DFT results

Sr3Ni2O6 [R-3c] by r²SCAN+U -> V_zz(Sr) -7.34 ×10²¹ V/m², Sr-site field-gradient asymmetry parameter 0.62, magnitude of e²qQ/h at the Sr site 54.1 MHz, highest Sr NQR frequency 8.74 MHz, V_zz(O) 10.3 ×10²¹ V/m², O-site field-gradient asymmetry parameter 0.52
RbAgRhF6 [P312] by r²SCAN shifted to the HSE06 gap -> E_onset (direct absorption, α = 10/μm) 1.51 eV, coefficient of direct absorption for 589 nm light 24 per μm, η_max of an ideal 0.5 μm thick solar cell (direct transitions only) 21.3 %
Y2CClF [P3m1] by r²SCAN+rVV10 -> V_zz(F) -3.09 ×10²¹ V/m², F-site field-gradient asymmetry parameter 0.00
CuZn5 [Amm2] by r2SCAN -> V_zz(Cu) -1.14 ×10²¹ V/m², Cu-site field-gradient asymmetry parameter 0.11, magnitude of e²qQ/h at the Cu site 6.06 MHz, highest Cu NQR frequency 3.04 MHz